Calculated properties

Cu₃Ga in P6₃/mmc, neutral H interstitial defect, 24-atom cell by r2SCAN (remark: doubtful) → density of states within about 0.4 eV of the Fermi level 0.249 states/eV per atom